Computed values

AlS (R-3m) by r2SCAN+rVV10 => theoretical band gap 1.64 eV
Cr2MoRu (R-3m), on the lattice of Cr2MoFe by MACE-MPA-0 (machine-learned potential) => ω_max(Γ) of the simulation cell 241.8 cm^-1
CaSrNI (P-3m1), -0.5% isotropic strain within the (0001) plane by r²SCAN => static εr 14.0
NbReMo2Se8 (Pmm2) by r²SCAN => density of states within about 0.4 eV of the Fermi energy 0.399 states/eV per atom
Zn4RhSc (F-43m) by BLYP => elastic stiffness constant C44 48.10 GPa, ν_VRH 0.253, longitudinal wave velocity of the polycrystalline aggregate 4.942 km s⁻¹, transverse sound velocity vt of the polycrystalline aggregate 2.840 km s⁻¹, ΘD (elastic) 379.2 K
BaTe (Pm-3m) by r²SCAN => lattice constant a 4.242 Å, density 5.765 g/cc, mean nearest-neighbour (NN) spacing 3.673 Å, minimum first-shell coordination distance d_min of Te 3.673 Å, distance from Te to its farthest first-shell neighbor 3.673 Å [observed: BaTe (Fm-3m): density = 5.13 g/cm³ (298 K)]
ZrCu2 (Cmcm) by MACE-MPA-0 (machine-learned potential) => enthalpy of formation -0.07 eV per atom
Pd2HfMg (P4/mmm) by rVV10 => volume per atom 17.9 Å³/atom